Calculated properties

gaseous Si(vinyl)2, name: divinylsilicon by ωB97M-V without VV10//ωB97X-D3(BJ) (remark: not checked against measurements) -> mean static electronic polarisability 13.0 Å3
H-covered diamond(111), reaction H(g) + H* → H2(g) (abstraction by a radical) at a surface C atom, 0.88 nm² cell by HSE06-D3(BJ)//r²SCAN+rVV10 (remark: r2SCAN+rVV10 missed its lab check on barriers) -> activation energy from the adsorbed state 0.13 eV, transition-state energy relative to the separated reactants 0.14 eV, ΔE‡_rev (adsorbed products) 0.29 eV, overall kinetic barrier for reaction and desorption (largest cumulative climb between any state and a later one) 0.14 eV
the gas-phase reaction W(NEtMe)6 → W(NEtMe)5 + NEtMe by PBE0-D3(BJ) -> W-N bond length to the leaving ligand in the reactant 2.031 Å, total Wiberg-Mayer bond index to the leaving ligand 0.86, inverse compliance constant of the breaking bond 270 N/m, net charge on the dissociating ligand in the undissociated reactant from Bader analysis -0.46 e, electronic dissociation energy to unrelaxed fragments 329 kJ mol⁻¹
free-standing (110) slab of monoclinic (P21/c) ZrO2 with 7 cation layers, bare by r²SCAN+rVV10 (remark: not checked against measurements) -> cation layer 7 effective coordination number (layers numbered from the higher-vacuum-level side) 5.3
single Mg atom on freestanding 1H-NbS2 monolayer with one S vacancy in the top S layer, where it lands from above, in a periodic sheet of 47 atoms by rev-vdW-DF2 -> adatom-side work function 5.56 eV
molybdenum (Mo) (Im-3m, #229), glide by [001] on the (110) slip plane by PBEsol on r²SCAN geometries (remark: not checked against measurements) -> unstable stacking-fault energy, relaxed only along the normal 2617 mJ/m²
reaction InH2F(g) + e⁻ → InH2⁻(g) + F(g) by B2GP-PLYP-D3(BJ)//ωB97X-D3(BJ) (remark: not checked against measurements) -> 0 K thermochemical limit for the reaction 3.75 eV
gaseous BiMe2(NEtMe) by PBE0-D3(BJ) -> interatomic distance between the central bismuth atom and the carbon atom of the ligand 2.244 Å, interatomic distance between the central bismuth atom and the nitrogen atom of the ligand 2.181 Å, q_IAO of the central Bi 0.83 e, Bader charge of the central Bi atom 1.09 e
SiH2I* dissociation to SiH2* + I* over Si-terminated TiSi(210) (lattice constants b < c < a) by harmonic transition-state theory on rev-vdW-DF2 (remark: this method missed its lab check on barriers; the saddle has no imaginary mode on a rigid slab) -> log10 of the rate constant of the forward reaction in s⁻¹ at 200 °C 11.4, log10 of the rate constant of the forward reaction in s⁻¹ at 300 °C 11.6, log10 of the rate constant of the forward reaction in s⁻¹ at 400 °C 11.7, log₁₀(k_−1/s⁻¹), reverse step, per site with θ = 1 for each reacting adsorbate, T = 300 °C 11.0
clean Si(001)-2×1, strained by −3.0% in its plane, reaction P (adatom) + Si (top layer) → P (top layer) + Si (adatom) (an adatom's exchange into the top layer), 2.22 nm² cell by RPBE//r²SCAN+rVV10 (remark: not checked against measurements) -> forward reaction barrier, E_a,fwd 0.96 eV, reverse activation barrier E_a(rev) 0.68 eV
a single Ir adatom at an A step (with a square microfacet), with Mn in every second site of its edge, of Ir(111) by DFT (PBEsol) (remark: the adatom is metastable, as it's lower once it enters or rearranges the surface; the added element's arrangement is assumed) -> ΔE(terrace → step foot) -1.541 eV
1T-HfS2 (P-3m1), interstitial Na by DD-RSH-CAM (remark: a lower state may be missing; this method missed its lab check) -> maximum stable charge state, q_max 1 e, lowest stable charge state 0.00 e
wurtzite Al0.75Sc0.25N with La on 4.17% of the cation sites, stress-free, one quasi-random Al34Sc12La2N48 cell, single domain by hybrid DFT (HSE06) (remark: the same calculation in r2SCAN+rVV10 missed its lab check) -> 33 component of the piezoelectric strain tensor d 13.6 pm/V, 31 component of the piezoelectric strain tensor d -5.3 pm/V, 15 component of the piezoelectric strain tensor d -3.7 pm/V, d33,f piezo coefficient of a clamped thin film (c-axis direction) 8.33 pm/V
substitutional N at the O site in low-density amorphous InGaZnO4 (ρ = 5.53 g/cm³), at an O site originally bonded to Zn at 1.98 Å, In at 2.15 Å, In at 2.40 Å, In at 2.40 Å by DFT (r2SCAN) (remark: a learned potential made the glass; not checked against measurements, and a related check on crystals missed; one site in one model) -> energy change on filling the oxygen vacancy from ½N2 (charge 0 before and -1 after, Fermi level at the conduction band edge, negative if favourable) 1.30 eV, energy change on filling the oxygen vacancy from ½N2 (charge +2 before and -1 after, Fermi level at the conduction band edge, negative if favourable) 1.98 eV
aqueous conversion of [Ga(NH2OH)(OH)(H2O)4]²⁺ (octahedral, singlet, ligand bound by 1 O on N, protonated at amine N) to [Ga(NH2OH)(OH)(H2O)3]²⁺ (trigonal bipyramidal, singlet, ligand bound by 1 O on N, protonated at amine N), balanced by liquid water; ligand, in any protonation state: hydroxylamine by ωB97M-V/SMD//B3LYP-D4 with no outer waters (remark: not checked against measurements) -> standard Gibbs free energy change at 25 °C 24.3 kJ mol⁻¹
amorphous In-Zn mixed oxide with a molar In-to-Zn ratio of 1:1, Zn atom (bonded to 4 O; 2.55 Å from the defect) at interstitial H (charge -1; as H on metal; nearest metals Zn at 1.7 Å, In at 1.9 Å, Zn at 2.5 Å, Zn at 3.2 Å and In at 3.3 Å) by HSE06 on r²SCAN geometries (remark: such values missed their lab check; a learned potential made the glass; usually not the lowest form at this charge) -> ⁶⁷Zn NQCC (C_Q) -17.9 MHz